m-ZrO$_2$, substitutional Fe impurity at the Zr site / r2SCAN / Bader charge on Fe for defect charge state q = +2: 1.99 e / Bader charge on Fe for defect charge state q = +1: 1.97 e / Bader charge on Fe for defect charge state q = 0: 1.92 e / Bader charge on Fe for defect charge state q = -1: 1.87 e / Bader charge on Fe for defect charge state q = -2: 1.49 e